Task: estimate the optB88-vdW result for alpha-Al2O3 (space group R-3c).
Answer: C33 466 GPa, C44 138 GPa and C66 157 GPa
Experiment gives it a C33 of 501 GPa (corundum, 298 K), a C44 of 146 GPa (sapphire (corundum), 298 K) and a C66 of 167 GPa (trigonal, single crystal).